Calculated properties

the aluminum-containing Σ = 7 (321)[-111] symmetrical tilt boundary in face-centred cubic Rh (GB solute coverage = 1.23 atoms nm⁻²) was studied in r²SCAN (remark: this method missed its lab check), where its ΔE_seg of the lowest-energy segregation site vs. the most stable bulk Rh site (negative = favourable) equals -0.12 eV.